Calculated properties

Task: estimate the r2SCAN+D3(BJ) result for Hf₂TiSnS₄Se₄ (C2/m, #12).
Answer: E_form -1.3 eV/atom

Task: estimate the r2SCAN+D3(BJ)-ATM result for Mg₂Cu₃Bi (R3̄m, #166).
Answer: E_form 0.0 eV/atom

Q: What does r²SCAN give for SrSn₂Se₃ (P3̄m1, #164)?
A: The E_form is -1.0 eV/atom.

Q: What does SCAN give for CsRbK₂BeAs₂ (R3m, #160)?
A: The E_form is -0.5 eV/atom.

Task: estimate the PET-OMat-S (machine-learned potential) result for WRuCoPt (Pmmm, #47).
Answer: E_form -0.1 eV/atom

Q: What does PET-OMat-S (machine-learned potential) give for YScCu4 (C2/m)?
A: The E_form is -0.2 eV/atom.

Task: estimate the r2SCAN+D3(BJ)-ATM result for ZnGa₂SnO₆ (P3̄m1, #164).
Answer: E_form -1.8 eV/atom

Task: estimate the HSE result for CaAgGa₂Ge (I4mm, #107) (remark: doubtful: it includes the strain energy of another functional's geometry).
Answer: E_form -0.3 eV/atom